DFT results

Task: estimate the LAK on r2SCAN geometries result for a Zn atom (bonded to 4 O; 3.76 Å from the defect) at interstitial H (charge +1; as a hydroxyl; nearest metals Ga at 2.2 Å, Zn at 2.3 Å, Zn at 2.4 Å, In at 3.1 Å and Ga at 3.1 Å) in amorphous InGaZnO₄ with a low mass density of 4.75 g cm⁻³ (remark: such values missed their lab check; a learned potential made the glass; includes a lasting rearrangement of the glass).
Answer: electric quadrupole interaction constant C_Q(⁶⁷Zn) 43.3 MHz